DFT results

monoclinic indium monoselenide [C2/m, #12] by PBE+D3(BJ) => shortest distance from In to another atom 2.688 Å
monoclinic indium vanadate [C2/m, #12] by DFT-PBEsol => shortest distance from In to another atom 2.089 Å